formula  case  theory  shortest Cu–Cu bond [Å]  length of the longest copper–copper bond [Å]  copper–iodine bond distance to the adsorbate [Å]
bare Cu(111) slab  surface Cu atom (bonded to 9 Cu, and to I of the adsorbate; level with the adsorbate-free surface's top heavy atom; one of 3 alike) beside adsorbed atomic I, surface concentration Γ = 1.14 nm⁻²  r²SCAN+rVV10  2.49  2.59  2.65